Calculated properties

[DFT-r2SCAN] Ni3Al (Pm-3m, #221), H hopping between interstitial positions, at the top of the highest barrier on the 3D diffusion pathway, 2 Ni and 1 Al neighboring H (remark: run without spin, though r2SCAN would give the crystal moments): Bader charge on H = -0.43 e, volume of the H atom's Bader basin = 3.5 Å^3
[DFT-r2SCAN] substitutional hydrogen on an oxygen site, H_O, in amorphous indium gallium zinc oxide (In:Ga:Zn = 1:3:6), defect charge 0, H bridging In and Zn at 1.76 and 1.91 Å respectively, H to nearest O 2.34 Å (remark: a learned potential made the glass): Bader charge of H = -0.39 e
[DFT-r2SCAN] an O vacancy holding one H in amorphous In-Ga-Zn oxide (In:Ga:Zn = 1:1:2), charge 0, with H bonded to Ga at 1.61 Å, Ga at 1.79 Å, and 2.48 Å from the nearest O (remark: a learned potential made the glass): Bader charge of H = -0.46 e
[DFT-r2SCAN] interstitial H in amorphous InGaZnO4 (cooled at 3 K/ps), charge 0, with H bonded to Zn at 1.82 Å, and 2.52 Å from the nearest O (remark: a learned potential made the glass): Bader charge of H = -0.07 e
[DFT-r2SCAN] interstitial hydrogen in amorphous indium gallium zinc oxide (In:Ga:Zn = 5:1:6), defect charge 0, H bridging Zn and In at 1.70 and 2.28 Å respectively, H to nearest O 2.39 Å (remark: a learned potential made the glass): Bader charge of H = -0.22 e
[DFT-r2SCAN] Al3Sc (Pm-3m, #221), interstitial H, other low-energy H position, CN = 6 (Al), 2.04 Å to the nearest regular Al lattice site: Bader charge on H = -1.35 e, volume of the H atom's Bader basin = 7.9 Å^3
[DFT-r2SCAN] Ti2CN (I4_1/amd, #141), H trapped at a vacancy of C, H neighboring 6 Ti, after a single N hop from its own site to one normally held by C: Bader charge on H = -0.74 e, volume of the H atom's Bader basin = 7.5 Å^3
[DFT-r2SCAN] TaN (P-6m2, #187), H hopping between interstitial positions, top of the minimum-energy path for diffusion along [001], 1 N in the first coordination shell of H: Bader charge on H = 0.34 e, volume of the H atom's Bader basin = 1.6 Å^3
[DFT-r2SCAN] substitutional hydrogen on an oxygen site, H_O, in amorphous indium gallium zinc oxide (In:Ga:Zn = 3:2:1), defect charge 0, H bridging Zn and Ga at 1.74 and 1.76 Å respectively, H to nearest O 2.54 Å (remark: a learned potential made the glass): Bader charge of H = -0.49 e
[DFT-r2SCAN] WC (P-6m2, #187), H trapped at a vacancy of C, H coordination: 6 W + 8 C: Bader charge on H = -0.46 e, volume of the H atom's Bader basin = 4.8 Å^3
[DFT-r2SCAN] Ti2AlC (P6_3/mmc, #194), interstitial H, another low-energy site, H coordinated by 3 Ti, 3 Al and 1 C, 2.07 Å from the nearest ideal Ti lattice site: Bader charge on H = -0.75 e, volume of the H atom's Bader basin = 6.3 Å^3
[DFT-r2SCAN] Cu (Fm-3m, #225), cleavage through a sheet of interstitial H in the (111) plane, 18.09 H atoms/nm² (1 per primitive in-plane cell), charge-neutral supercell, cleavage plane between atomic layers 2.06 Å apart, H in the crystal prior to cleavage: Bader charge on H = -0.31 e, minimum H-Cu distance = 1.886 Å, out-of-plane expansion at the sheet = 0.32 Å
[DFT-r2SCAN] a-Ga2O3 with interstitial H, H attached to Ga at a distance of 1.79 Å, q = 0, no O closer to H than the one at 1.94 Å (remark: a learned potential made the glass): Bader charge of H = -0.13 e
[DFT-r2SCAN] V_O+H complex in a-InGaO with In:Ga = 1:2, H attached to Ga at a distance of 1.58 Å, q = 0, no O closer to H than the one at 2.69 Å (remark: a learned potential made the glass): Bader charge of H = -0.42 e
[DFT-r2SCAN] an O vacancy holding one H in amorphous In-Ga-Zn oxide (In:Ga:Zn = 1:4:1), charge 0, with H bonded to Ga at 1.70 Å, Zn at 1.81 Å, and 2.53 Å from the nearest O (remark: a learned potential made the glass): Bader charge of H = -0.46 e
[DFT-r2SCAN] Rh (Fm-3m, #225), interstitial H at the coherent twin boundary on (111): Q_Bader(H), lowest-energy fault site = -0.12 e, shortest interatomic distance from H at its lowest-energy position in the fault = 1.941 Å, Q_Bader(H), far from the fault = -0.10 e, nearest-neighbor distance of H far from the fault = 1.939 Å, defect relaxation volume away from the fault, in the bulk-like region = 2.5 Å^3
[DFT-r2SCAN] ZnTe (F-43m, #216), interstitial H at the coherent twin boundary on (111), rotational twin, charge state +1: Q_Bader(H), lowest-energy fault site = -0.24 e, shortest interatomic distance from H at its lowest-energy position in the fault = 1.687 Å, Q_Bader(H), far from the fault = -0.24 e, nearest-neighbor distance of H far from the fault = 1.685 Å
[DFT-r2SCAN] interstitial hydrogen in amorphous indium gallium zinc oxide (In:Ga:Zn = 1:3:2), H attached to Zn at a distance of 1.75 Å, q = 0, no O closer to H than the one at 2.31 Å (remark: a learned potential made the glass): Bader charge of H = -0.08 e
[DFT-PBEsol] Co (P6_3/mmc, #194), cleavage through a sheet of interstitial H in the (0001) plane, H at the cleaved surface after relaxation, H areal density 9.56 nm⁻², i.e. 1 per 2 in-plane primitive cells, uncharged cell, interlayer spacing 1.98 Å at the cut: Bader charge on H = -0.25 e, minimum H-Co distance = 1.689 Å, height of hydrogen relative to the outermost substrate atom = 0.94 Å, magnetic moment on the H atom = 0.02 μB
[DFT-r2SCAN] Ta2C (P-3m1, #164), interstitial H, most stable position, H coordination: 4 Ta: Bader charge on H = -0.70 e, volume of the H atom's Bader basin = 4.6 Å^3
[DFT-r2SCAN] TiSi2 (Fddd, #70), H trapped at a vacancy of Ti, H coordination: 2 Si + 1 Ti: Bader charge on H = -0.56 e, volume of the H atom's Bader basin = 5.4 Å^3
[DFT-r2SCAN] V_O+H complex in a-GaZnO with Ga:Zn = 5:1, defect charge 0, H bridging Ga and Zn at 1.68 and 1.82 Å respectively, H to nearest O 2.50 Å (remark: a learned potential made the glass): Bader charge of H = -0.45 e
[DFT-r2SCAN] substitutional hydrogen on an oxygen site, H_O, in amorphous indium gallium zinc oxide (In:Ga:Zn = 3:1:1), defect charge 0, H bridging Zn and In at 1.62 and 2.00 Å respectively, H to nearest O 2.62 Å (remark: a learned potential made the glass): Bader charge of H = -0.45 e
[RPBE] Ni (Fm-3m, #225), interstitial H, FM order, additional low-lying site, 4 Ni around H, nearest perfect-crystal Ni site 1.54 Å away: Bader charge on H = -0.25 e, volume of the H atom's Bader basin = 2.8 Å^3, magnetic moment on the H atom = 0.01 μB, Δμ_tot relative to the defect-free crystal = -0.8 μB